Simulation summary

When the (110) facet of ordered Ga₀.₅Al₀.₅Sb in Pca2₁ (thickness t = 10.6 Å) is calculated with r2SCAN meta-GGA, the ionization potential is 4.50 eV. We ran r²SCAN+SOC on Hf incorporated on the Ta sublattice (Hf_Ta) in TaWGe in P31m (1-in-9 replacement) and found that its substitution energy is -0.65 eV.